Calculated properties

We ran DFT-r2SCAN on Sn<sub>5</sub>BiSe<sub>6</sub> (#12) and found that its mean density of states in a window of roughly ±0.4 eV centred on E<sub>F</sub> is 0.291 states/eV per atom. We ran vdW-DF3-opt1 on Pd<sub>5</sub>Al<sub>6</sub> (#12) and found that its mean density of states in a window of roughly ±0.4 eV centred on E<sub>F</sub> is 0.313 states/eV per atom. We ran DFT (LDA) on Ti<sub>5</sub>In<sub>3</sub> (#193) and found that its mean density of states in a window of roughly ±0.4 eV centred on E<sub>F</sub> is 1.221 states/eV per atom. We ran AM05 on the point defect Hf<sub>i</sub><sup>0</sup> in Hf<sub>4</sub>BC<sub>3</sub> (#221) (32-atom supercell) and found that its mean density of states in a window of roughly ±0.4 eV centred on E<sub>F</sub> is 0.185 states/eV per atom. We ran SCAN on Sc<sub>6</sub>Sn<sub>2</sub>S (#164) and found that its mean density of states in a window of roughly ±0.4 eV centred on E<sub>F</sub> is 1.013 states/eV per atom. When the point defect Sc<sub>Hf</sub> (next to 2 S, 1 Se and 3 Te) in Hf<sub>3</sub>S<sub>2</sub>SeTe<sub>3</sub> (#8) (on 1 of 9 sublattice sites) is calculated with rVV10, the mean density of states in a window of roughly ±0.4 eV centred on E<sub>F</sub> is 0.186 states/eV per atom. When the point defect Vac<sub>Sc</sub><sup>0</sup> in Y<sub>3</sub>ScO (#221) (35-atom supercell) is calculated with DFT-HSE06, the mean density of states in a window of roughly ±0.4 eV centred on E<sub>F</sub> is 0.975 states/eV per atom. When TlCuF<sub>3</sub> (#140) is calculated with DFT-HSE06, the mean density of states in a window of roughly ±0.4 eV centred on E<sub>F</sub> is 0.170 states/eV per atom. When the point defect Pb<sub>Si</sub> (9-fold site) in Pt<sub>2</sub>Si (#157) (on 1 of 9 sublattice sites) is calculated with HSE12s, the mean density of states in a window of roughly ±0.4 eV centred on E<sub>F</sub> is 0.140 states/eV per atom. We ran HISS on the point defect Zn<sub>Cr</sub> (4-fold site) in CuCr<sub>5</sub>Se<sub>8</sub> (#119) (on 1 of 10 sublattice sites) and found that its mean density of states in a window of roughly ±0.4 eV centred on E<sub>F</sub> is 0.184 states/eV per atom, its spin polarisation in the vicinity of the Fermi level is 61.54 %, its total spin magnetic moment of the cell is 26.03 Bohr magnetons and its largest local magnetic moment (spin contribution) is 3.522 Bohr magnetons. When Hf3Zr3C2P2 (Cm) is calculated with WC, the mean density of states in a window of roughly ±0.4 eV centred on E<sub>F</sub> is 0.420 states/eV per atom. We ran DFT-HSE06 on the point defect W<sub>Hf</sub> (site 2 of 2) in Hf<sub>3</sub>Ta<sub>4</sub>C<sub>7</sub> (#2) (on 1 of 6 sublattice sites) and found that its mean density of states in a window of roughly ±0.4 eV centred on E<sub>F</sub> is 0.239 states/eV per atom. When HfTa<sub>3</sub>Ge<sub>2</sub> (#42) is calculated with DFT-r2SCAN, the mean density of states in a window of roughly ±0.4 eV centred on E<sub>F</sub> is 0.530 states/eV per atom. When the point defect Cu<sub>Pt</sub><sup>0</sup> in PtPd<sub>6</sub>Cu (#123) (32-atom supercell) is calculated with DFT-HSE06, the mean density of states in a window of roughly ±0.4 eV centred on E<sub>F</sub> is 0.908 states/eV per atom. We ran WC on TiCo<sub>2</sub>Al<sub>2</sub> (#139) (remark: doubtful: the average over energy may be far from the value at the Fermi level itself, and can even change the other way) and found that its mean density of states in a window of roughly ±0.4 eV centred on E<sub>F</sub> is 0.929 states/eV per atom and its spin polarisation in the vicinity of the Fermi level is -29.00 %. When the point defect Pb<sub>Ag</sub> (next to 8 Ag, 2 Al and 2 In) in Ag<sub>6</sub>InAl (#123) (on 1 of 24 sublattice sites) is calculated with DFT-PBEsol, the mean density of states in a window of roughly ±0.4 eV centred on E<sub>F</sub> is 0.283 states/eV per atom. We ran rev-vdW-DF2 on the point defect P<sub>C</sub> (next to 6 Ta) in Ta<sub>2</sub>Nb<sub>3</sub>C<sub>2</sub>N<sub>3</sub> (#156) (on 1 of 8 sublattice sites) and found that its mean density of states in a window of roughly ±0.4 eV centred on E<sub>F</sub> is 0.438 states/eV per atom. We ran GFN1-xTB (tight binding) on Sb substituting for Se (site 3 of 3) in Nb2W2S5Se3 (P1) (1 in 6) and found that its mean density of states in a window of roughly ±0.4 eV centred on E<sub>F</sub> is 0.657 states/eV per atom. When the point defect Vac<sub>Hf</sub><sup>0</sup> (next to 6 Hf, 3 Nb and 3 Ti) in Hf<sub>2</sub>Ti<sub>3</sub>Nb<sub>3</sub>C<sub>4</sub> (#156) (48-atom supercell) is calculated with MS1, the mean density of states in a window of roughly ±0.4 eV centred on E<sub>F</sub> is 0.608 states/eV per atom. We ran r²SCAN+SOC on Ge<sub>3</sub>C<sub>4</sub> (#8) and found that its mean density of states in a window of roughly ±0.4 eV centred on E<sub>F</sub> is 0.157 states/eV per atom. When the point defect Vac<sub>B</sub><sup>0</sup> (site 1 of 2) in CaCr<sub>2</sub>B<sub>6</sub> (#71) (27-atom supercell) is calculated with DFT-HSE06, the mean density of states in a window of roughly ±0.4 eV centred on E<sub>F</sub> is 0.274 states/eV per atom. When the point defect Ge<sub>As</sub> in Sr<sub>2</sub>Ru<sub>2</sub>As<sub>2</sub>N (#12) (on 1 of 8 sublattice sites) is calculated with rev-vdW-DF2, the mean density of states in a window of roughly ±0.4 eV centred on E<sub>F</sub> is 0.498 states/eV per atom. We ran DFT-HSE06 on the point defect Ge<sub>In</sub> in HfIn<sub>2</sub> (#123) (on 1 of 16 sublattice sites) and found that its mean density of states in a window of roughly ±0.4 eV centred on E<sub>F</sub> is 0.547 states/eV per atom. When a neutral Co-on-Fe antisite in Ta2Fe3Co (R-3m) (24-atom cell) is calculated with DFT-PBEsol, the mean density of states in a window of roughly ±0.4 eV centred on E<sub>F</sub> is 1.251 states/eV per atom, the spin polarisation in the vicinity of the Fermi level is -7.22 %, the total spin magnetic moment of the cell is 13.17 Bohr magnetons and the largest local magnetic moment (spin contribution) is 1.248 Bohr magnetons. When the point defect Ni<sub>Nb</sub> (12-fold site) in Nb<sub>2</sub>B<sub>3</sub> (#63) (12.5% Ni substitution) is calculated with DFT-PBEsol, the mean density of states in a window of roughly ±0.4 eV centred on E<sub>F</sub> is 0.293 states/eV per atom. When the point defect Vac<sub>Pd</sub><sup>0</sup> in CoPdSi<sub>4</sub> (#166) (24-atom supercell) is calculated with OFR2, the mean density of states in a window of roughly ±0.4 eV centred on E<sub>F</sub> is 0.286 states/eV per atom. When the point defect Cl<sub>Se</sub> in Co<sub>2</sub>AuSe<sub>4</sub> (#141) (on 1 of 16 sublattice sites) is calculated with DFT-HSE06, the mean density of states in a window of roughly ±0.4 eV centred on E<sub>F</sub> is 0.244 states/eV per atom. We ran DFT (LDA) on the point defect Al<sub>B</sub> in α-MoB<sub>2</sub> (#191) (on 1 of 16 sublattice sites) and found that its mean density of states in a window of roughly ±0.4 eV centred on E<sub>F</sub> is 0.477 states/eV per atom. We ran BEEF-vdW on a neutral Zn-on-Cu antisite (site 2 of 2) in Cu6ZnAl (P-6m2) (24-atom cell) and found that its mean density of states in a window of roughly ±0.4 eV centred on E<sub>F</sub> is 0.295 states/eV per atom. When Cr3Ir (Pm-3n) is calculated with vdW-DF3-opt2, the mean density of states in a window of roughly ±0.4 eV centred on E<sub>F</sub> is 1.381 states/eV per atom. When the point defect Ge<sub>Si</sub> in WRu<sub>3</sub>Si<sub>2</sub> (#123) (5.56% Ge substitution) is calculated with BLYP (remark: doubtful), the mean density of states in a window of roughly ±0.4 eV centred on E<sub>F</sub> is 0.427 states/eV per atom. When NiAg<sub>7</sub> (#225) is calculated with r²SCAN+rVV10 (remark: doubtful), the mean density of states in a window of roughly ±0.4 eV centred on E<sub>F</sub> is 0.334 states/eV per atom.